Simulation summary

w-aluminium nitride, H_i-v_Al pair, charge +1, spin 3/2, about Cs symmetry, nucleus: Al with 4 N at 1.87 to 1.89 Å, 1.89 Å from the atom with the most spin
functional: PBEsol on HSE06 geometries
remark: a state with opposed spins is lower; the ground state is unsure; the isotropic part lacks core polarization
isotropic ²⁷Al hyperfine coupling a: -7.98 MHz
axial ²⁷Al hyperfine coupling b (A∥ = a + 2b): 0.33 MHz

α-aluminum(III) oxide (space group R-3c, no. 167), point defect As_Al, charge -1, spin 1/2, about C3 symmetry, nucleus: Al with 6 O at 1.87 to 1.98 Å, 3.19 Å from the atom with the most spin
functional: HSE06
remark: the isotropic part lacks core polarization
isotropic ²⁷Al hyperfine coupling a: -6.67 MHz
axial ²⁷Al hyperfine coupling b (A∥ = a + 2b): 0.96 MHz